First-principles data

1. the gas-phase dissociative ionization e⁻ + HfH(NMe2)2 → Hf(NMe2)2 + H⁺ + 2 e⁻: B2GP-PLYP-D3(BJ)//ωB97X-D3(BJ) (remark: not checked against measurements) thermochemical threshold Eth(0 K) 16.48 eV
2. gas-phase ion-pair formation e⁻ + InCl3(NHMe2) → InCl2(NHMe2)⁺ + Cl⁻ + e⁻: r2SCAN-D4//ωB97X-D3(BJ) (remark: not checked against measurements) thermochemical threshold Eth(0 K) 7.28 eV
3. dissociative ionization of gas-phase HfFCl2 by electron impact to give HfCl2⁺ + F + 2e⁻: CCSD(T)//ωB97X-D3(BJ) (remark: not checked against measurements) thermochemical threshold Eth(0 K) 14.35 eV
4. gas-phase dissociative ionization e⁻ + BF3(OMe2) → BF3⁺ + Me2O + 2 e⁻: PBE0-D3(BJ)//ωB97X-D3(BJ) (remark: not checked against measurements) thermochemical threshold Eth(0 K) 15.60 eV
5. gas-phase electron-impact dissociative ionization GeCl + e⁻ → Ge⁺ + Cl + 2e⁻: r2SCAN-D4//ωB97X-D3(BJ) (remark: not checked against measurements) thermochemical threshold Eth(0 K) 12.12 eV
6. gas-phase dissociative electron attachment e⁻ + Co(acac)3 → Co(acac)2 + acac⁻, acac: acetylacetonato: ωB97M-V//ωB97X-D3(BJ) (remark: not checked against measurements) thermochemical threshold Eth(0 K) -0.90 eV
7. electron-impact fragmentation of PHF2 gas into the cation PF2⁺ and the atomic anion H⁻: CCSD(T)//ωB97X-D3(BJ) (remark: not checked against measurements) thermochemical threshold Eth(0 K) 11.28 eV
8. the gas-phase dissociative electron attachment e⁻ + TeMeBr → TeBr + CH3⁻: r2SCAN-D4//ωB97X-D3(BJ) (remark: not checked against measurements) thermochemical threshold Eth(0 K) 2.12 eV
9. dissociative electron capture by gaseous Ru(CO)3(OH2) to form the Ru(CO)2(OH2)⁻ anion and neutral CO: B2GP-PLYP-D3(BJ)//ωB97X-D3(BJ) (remark: not checked against measurements) thermochemical threshold Eth(0 K) 0.62 eV
10. the gas-phase ion-pair formation e⁻ + FeH(CO)3 → Fe(CO)3⁺ + H⁻ + e⁻: B2GP-PLYP-D3(BJ)//ωB97X-D3(BJ) (remark: not checked against measurements) thermochemical threshold Eth(0 K) 9.55 eV
11. gas-phase dissociative ionization e⁻ + SiH2(OSiMe3) → SiH(OSiMe3)⁺ + H + 2 e⁻: r2SCAN-D4//ωB97X-D3(BJ) (remark: not checked against measurements) thermochemical threshold Eth(0 K) 10.36 eV
12. PF3⁺ + Ir(PF3)2 + 2e⁻ fragmentation channel of gas-phase Ir(PF3)3 under electron impact: ωB97M-V//ωB97X-D3(BJ) (remark: not checked against measurements) thermochemical threshold Eth(0 K) 13.27 eV
13. CF3⁺ + MoF5 + 2e⁻ fragmentation channel of gas-phase Mo(CF3)F5 under electron impact: B2GP-PLYP-D3(BJ)//ωB97X-D3(BJ) (remark: not checked against measurements) thermochemical threshold Eth(0 K) 9.98 eV
14. the gas-phase dissociative ionization e⁻ + MoCl4(NH2) → MoCl4⁺ + NH2 + 2 e⁻: r2SCAN-D4//ωB97X-D3(BJ) (remark: not checked against measurements) thermochemical threshold Eth(0 K) 10.82 eV
15. the gas-phase dissociative ionization e⁻ + IrH(PF3) → IrH + PF3⁺ + 2 e⁻: r2SCAN-D4//ωB97X-D3(BJ) (remark: not checked against measurements; includes a large, rough spin-orbit shift) thermochemical threshold Eth(0 K) 13.53 eV
16. gas-phase dissociative electron attachment e⁻ + Ir(EtCp)(CO)2 → Ir(EtCp)(CO)⁻ + CO: PBE0-D3(BJ)//ωB97X-D3(BJ) (remark: not checked against measurements) thermochemical threshold Eth(0 K) 1.55 eV